Relaxed structures from a DFT study of MgF2 (P42/mnm); rutile-type structure, in shear on (010) along [001]

They can include metastable forms, forms that only their symmetry keeps from distorting, and reference structures, such as a clean host or a free molecule. Many lattices were held, and may come from another functional.

The crystal (MgF2), relaxed in r2SCAN with its shear strain held at 1.4% and its other strains free:
{"group": "P2_1/c", "cell": {"a": 3.035, "b": 4.61, "c": 5.485, "beta": 122.79}, "sites": [["F", "4e", 0.3049, 0.6971, 0.3029], ["Mg", "2a", 0, 0, 0]]}

The crystal (MgF2), relaxed in r2SCAN with its shear strain held at 3.5% and its other strains free:
{"group": "P2_1/c", "cell": {"a": 3.033, "b": 4.61, "c": 5.435, "beta": 121.89}, "sites": [["F", "4e", 0.1922, 0.1971, 0.1973], ["Mg", "2b", 0.5, 0, 0]]}

The crystal (MgF2), relaxed in r2SCAN with its shear strain held at 7% and its other strains free:
{"group": "P2_1/c", "cell": {"a": 3.028, "b": 4.61, "c": 5.358, "beta": 120.32}, "sites": [["F", "4e", 0.3119, 0.6964, 0.8015], ["Mg", "2c", 0, 0, 0.5]]}

The crystal (MgF2), relaxed in r2SCAN with its shear strain held at 10.5% and its other strains free:
{"group": "P2_1/c", "cell": {"a": 3.02, "b": 4.614, "c": 5.287, "beta": 118.66}, "sites": [["F", "4e", 0.3147, 0.6946, 0.2988], ["Mg", "2a", 0, 0, 0]]}

The crystal (MgF2), relaxed in r2SCAN with its shear strain held at 14% and its other strains free:
{"group": "P2_1/c", "cell": {"a": 3.009, "b": 4.619, "c": 5.222, "beta": 116.91}, "sites": [["F", "4e", 0.3167, 0.6919, 0.2949], ["Mg", "2a", 0, 0, 0]]}

The crystal (MgF2), relaxed in r2SCAN with its shear strain held at 17.5% and its other strains free:
{"group": "P2_1/c", "cell": {"a": 2.995, "b": 4.628, "c": 5.161, "beta": 115.08}, "sites": [["F", "4e", 0.181, 0.1889, 0.2094], ["Mg", "2b", 0.5, 0, 0]]}

The crystal (MgF2), relaxed in r2SCAN with its shear strain held at 21% and its other strains free:
{"group": "P2_1/c", "cell": {"a": 2.978, "b": 4.641, "c": 5.105, "beta": 113.18}, "sites": [["F", "4e", 0.178, 0.1861, 0.7139], ["Mg", "2d", 0.5, 0, 0.5]]}

The crystal (MgF2), relaxed in r2SCAN with its shear strain held at 24.5% and its other strains free:
{"group": "P2_1/c", "cell": {"a": 2.958, "b": 4.661, "c": 5.051, "beta": 111.22}, "sites": [["F", "4e", 0.3255, 0.6834, 0.2815], ["Mg", "2a", 0, 0, 0]]}

The crystal (MgF2), relaxed in r2SCAN with its shear strain held at 28% and its other strains free:
{"group": "P2_1/c", "cell": {"a": 2.936, "b": 4.678, "c": 5.006, "beta": 109.19}, "sites": [["F", "4e", 0.3304, 0.681, 0.277], ["Mg", "2a", 0, 0, 0]]}

The crystal (MgF2), relaxed in r2SCAN with its shear strain held at 31.5% and its other strains free:
{"group": "P2_1/c", "cell": {"a": 2.912, "b": 4.704, "c": 4.963, "beta": 107.1}, "sites": [["F", "4e", 0.1636, 0.1794, 0.7267], ["Mg", "2d", 0.5, 0, 0.5]]}

The crystal (MgF2), relaxed in r2SCAN with its shear strain held at 35% and its other strains free:
{"group": "P2_1/c", "cell": {"a": 2.886, "b": 4.73, "c": 4.93, "beta": 104.95}, "sites": [["F", "4e", 0.3447, 0.1792, 0.7708], ["Mg", "2a", 0, 0, 0]]}

The crystal (MgF2), relaxed in r2SCAN with its shear strain held at 38.5% and its other strains free:
{"group": "P2_1/c", "cell": {"a": 2.855, "b": 4.764, "c": 4.91, "beta": 102.71}, "sites": [["F", "4e", 0.1439, 0.6803, 0.7298], ["Mg", "2b", 0.5, 0, 0]]}

The crystal (MgF2), relaxed in r2SCAN with its shear strain held at 42% and its other strains free:
{"group": "P2_1/c", "cell": {"a": 2.814, "b": 4.833, "c": 4.919, "beta": 100.28}, "sites": [["F", "4e", 0.1189, 0.685, 0.7211], ["Mg", "2b", 0.5, 0, 0]]}

The crystal (MgF2), relaxed in r2SCAN with its shear strain held at 40.25% and its other strains free:
{"group": "P2_1/c", "cell": {"a": 2.836, "b": 4.791, "c": 4.909, "beta": 101.52}, "sites": [["F", "4e", 0.1347, 0.682, 0.2278], ["Mg", "2d", 0.5, 0, 0.5]]}

The crystal (MgF2), relaxed in r2SCAN with its shear strain held at 37.1% and its other strains free:
{"group": "P2_1/c", "cell": {"a": 2.866, "b": 4.751, "c": 4.924, "beta": 103.58}, "sites": [["F", "4e", 0.148, 0.6806, 0.2286], ["Mg", "2d", 0.5, 0, 0.5]]}

The crystal (MgF2), relaxed in PBEsol with its shear strain held at 1.4% and its other strains free:
{"group": "P2_1/c", "cell": {"a": 3.056, "b": 4.632, "c": 5.515, "beta": 122.84}, "sites": [["F", "4e", 0.1946, 0.1967, 0.1966], ["Mg", "2b", 0.5, 0, 0]]}

The crystal (MgF2), relaxed in PBEsol with its shear strain held at 3.5% and its other strains free:
{"group": "P2_1/c", "cell": {"a": 3.054, "b": 4.633, "c": 5.465, "beta": 121.94}, "sites": [["F", "4e", 0.1918, 0.1967, 0.1969], ["Mg", "2b", 0.5, 0, 0]]}

The crystal (MgF2), relaxed in PBEsol with its shear strain held at 7% and its other strains free:
{"group": "P2_1/c", "cell": {"a": 3.049, "b": 4.633, "c": 5.387, "beta": 120.38}, "sites": [["F", "4e", 0.1879, 0.1958, 0.1982], ["Mg", "2b", 0.5, 0, 0]]}

The crystal (MgF2), relaxed in PBEsol with its shear strain held at 10.5% and its other strains free:
{"group": "P2_1/c", "cell": {"a": 3.04, "b": 4.636, "c": 5.316, "beta": 118.71}, "sites": [["F", "4e", 0.3149, 0.694, 0.299], ["Mg", "2a", 0, 0, 0]]}

The crystal (MgF2), relaxed in PBEsol with its shear strain held at 14% and its other strains free:
{"group": "P2_1/c", "cell": {"a": 3.028, "b": 4.638, "c": 5.254, "beta": 116.93}, "sites": [["F", "4e", 0.3175, 0.6921, 0.2959], ["Mg", "2a", 0, 0, 0]]}

The crystal (MgF2), relaxed in PBEsol with its shear strain held at 17.5% and its other strains free:
{"group": "P2_1/c", "cell": {"a": 3.014, "b": 4.647, "c": 5.193, "beta": 115.1}, "sites": [["F", "4e", 0.3207, 0.69, 0.2925], ["Mg", "2a", 0, 0, 0]]}

The crystal (MgF2), relaxed in PBEsol with its shear strain held at 21% and its other strains free:
{"group": "P2_1/c", "cell": {"a": 2.996, "b": 4.658, "c": 5.141, "beta": 113.18}, "sites": [["F", "4e", 0.1755, 0.1883, 0.2109], ["Mg", "2b", 0.5, 0, 0]]}

The crystal (MgF2), relaxed in PBEsol with its shear strain held at 24.5% and its other strains free:
{"group": "P2_1/c", "cell": {"a": 2.975, "b": 4.676, "c": 5.092, "beta": 111.19}, "sites": [["F", "4e", 0.172, 0.1862, 0.2149], ["Mg", "2b", 0.5, 0, 0]]}

The crystal (MgF2), relaxed in PBEsol with its shear strain held at 28% and its other strains free:
{"group": "P2_1/c", "cell": {"a": 2.953, "b": 4.695, "c": 5.048, "beta": 109.15}, "sites": [["F", "4e", 0.3332, 0.6846, 0.2815], ["Mg", "2a", 0, 0, 0]]}

The crystal (MgF2), relaxed in PBEsol with its shear strain held at 31.5% and its other strains free:
{"group": "P2_1/c", "cell": {"a": 2.928, "b": 4.721, "c": 5.008, "beta": 107.06}, "sites": [["F", "4e", 0.3393, 0.683, 0.2777], ["Mg", "2a", 0, 0, 0]]}

The crystal (MgF2), relaxed in PBEsol with its shear strain held at 38.5% and its other strains free:
{"group": "P2_1/c", "cell": {"a": 2.866, "b": 4.785, "c": 4.967, "beta": 102.58}, "sites": [["F", "4e", 0.1381, 0.6867, 0.2218], ["Mg", "2d", 0.5, 0, 0.5]]}

The crystal (MgF2), relaxed in PBEsol with its shear strain held at 42% and its other strains free:
{"group": "P2_1/c", "cell": {"a": 2.826, "b": 4.867, "c": 4.977, "beta": 100.19}, "sites": [["F", "4e", 0.39, 0.1886, 0.7873], ["Mg", "2a", 0, 0, 0]]}

The crystal (MgF2), relaxed in PBEsol with its shear strain held at 35% and its other strains free:
{"group": "P2_1/c", "cell": {"a": 2.898, "b": 4.752, "c": 4.98, "beta": 104.86}, "sites": [["F", "4e", 0.1508, 0.6834, 0.2235], ["Mg", "2d", 0.5, 0, 0.5]]}

The crystal (MgF2), relaxed in PBEsol with its shear strain held at 40.25% and its other strains free:
{"group": "P2_1/c", "cell": {"a": 2.846, "b": 4.823, "c": 4.968, "beta": 101.39}, "sites": [["F", "4e", 0.3742, 0.1879, 0.2822], ["Mg", "2c", 0, 0, 0.5]]}

The crystal (MgF2), relaxed in PBEsol with its shear strain held at 36.79% and its other strains free:
{"group": "P2_1/c", "cell": {"a": 2.881, "b": 4.768, "c": 4.977, "beta": 103.68}, "sites": [["F", "4e", 0.3562, 0.1857, 0.7782], ["Mg", "2a", 0, 0, 0]]}

The crystal (MgF2), relaxed in RPBE with its shear strain held at 1.4% and its other strains free:
{"group": "P2_1/c", "cell": {"a": 3.124, "b": 4.77, "c": 5.666, "beta": 122.66}, "sites": [["F", "4e", 0.3055, 0.6959, 0.3041], ["Mg", "2a", 0, 0, 0]]}

The crystal (MgF2), relaxed in RPBE with its shear strain held at 3.5% and its other strains free:
{"group": "P2_1/c", "cell": {"a": 3.123, "b": 4.77, "c": 5.616, "beta": 121.76}, "sites": [["F", "4e", 0.3076, 0.6958, 0.3039], ["Mg", "2a", 0, 0, 0]]}

The crystal (MgF2), relaxed in RPBE with its shear strain held at 7% and its other strains free:
{"group": "P2_1/c", "cell": {"a": 3.119, "b": 4.769, "c": 5.538, "beta": 120.18}, "sites": [["F", "4e", 0.3104, 0.6953, 0.303], ["Mg", "2a", 0, 0, 0]]}

The crystal (MgF2), relaxed in RPBE with its shear strain held at 10.5% and its other strains free:
{"group": "P2_1/c", "cell": {"a": 3.112, "b": 4.77, "c": 5.471, "beta": 118.5}, "sites": [["F", "4e", 0.3129, 0.6943, 0.8014], ["Mg", "2c", 0, 0, 0.5]]}

The crystal (MgF2), relaxed in RPBE with its shear strain held at 14% and its other strains free:
{"group": "P2_1/c", "cell": {"a": 3.102, "b": 4.772, "c": 5.413, "beta": 116.72}, "sites": [["F", "4e", 0.3152, 0.6931, 0.2993], ["Mg", "2a", 0, 0, 0]]}

The crystal (MgF2), relaxed in RPBE with its shear strain held at 17.5% and its other strains free:
{"group": "P2_1/c", "cell": {"a": 3.091, "b": 4.778, "c": 5.359, "beta": 114.9}, "sites": [["F", "4e", 0.1826, 0.1918, 0.703], ["Mg", "2d", 0.5, 0, 0.5]]}

The crystal (MgF2), relaxed in RPBE with its shear strain held at 21% and its other strains free:
{"group": "P2_1/c", "cell": {"a": 3.078, "b": 4.784, "c": 5.316, "beta": 112.99}, "sites": [["F", "4e", 0.3199, 0.6905, 0.2946], ["Mg", "2a", 0, 0, 0]]}

The crystal (MgF2), relaxed in RPBE with its shear strain held at 24.5% and its other strains free:
{"group": "P2_1/c", "cell": {"a": 3.062, "b": 4.798, "c": 5.278, "beta": 111.02}, "sites": [["F", "4e", 0.1763, 0.19, 0.7072], ["Mg", "2d", 0.5, 0, 0.5]]}

The crystal (MgF2), relaxed in RPBE with its shear strain held at 28% and its other strains free:
{"group": "P2_1/c", "cell": {"a": 3.043, "b": 4.817, "c": 5.247, "beta": 108.99}, "sites": [["F", "4e", 0.3274, 0.6894, 0.7909], ["Mg", "2c", 0, 0, 0.5]]}

The crystal (MgF2), relaxed in RPBE with its shear strain held at 31.5% and its other strains free:
{"group": "P2_1/c", "cell": {"a": 3.022, "b": 4.841, "c": 5.222, "beta": 106.91}, "sites": [["F", "4e", 0.3338, 0.6895, 0.7899], ["Mg", "2c", 0, 0, 0.5]]}

The crystal (MgF2), relaxed in RPBE with its shear strain held at 35% and its other strains free:
{"group": "P2_1/c", "cell": {"a": 2.976, "b": 4.916, "c": 5.21, "beta": 104.53}, "sites": [["F", "4e", 0.3524, 0.1876, 0.7929], ["Mg", "2a", 0, 0, 0]]}

The crystal (MgF2), relaxed in RPBE with its shear strain held at 38.5% and its other strains free:
{"group": "P2_1/c", "cell": {"a": 2.922, "b": 5.121, "c": 5.247, "beta": 101.94}, "sites": [["F", "4e", 0.1086, 0.6784, 0.6964], ["Mg", "2b", 0.5, 0, 0]]}

The crystal (MgF2), relaxed in RPBE with its shear strain held at 36.75% and its other strains free:
{"group": "P2_1/c", "cell": {"a": 2.946, "b": 5.002, "c": 5.212, "beta": 103.23}, "sites": [["F", "4e", 0.3698, 0.1839, 0.7971], ["Mg", "2a", 0, 0, 0]]}

The crystal (MgF2), relaxed in RPBE with its shear strain held at 35.88% and its other strains free:
{"group": "P2_1/c", "cell": {"a": 2.962, "b": 4.951, "c": 5.207, "beta": 103.9}, "sites": [["F", "4e", 0.1406, 0.686, 0.2056], ["Mg", "2d", 0.5, 0, 0.5]]}

The crystal (MgF2), relaxed in RPBE with its shear strain held at 33.34% and its other strains free:
{"group": "P2_1/c", "cell": {"a": 2.999, "b": 4.875, "c": 5.212, "beta": 105.68}, "sites": [["F", "4e", 0.1579, 0.6883, 0.7093], ["Mg", "2b", 0.5, 0, 0]]}
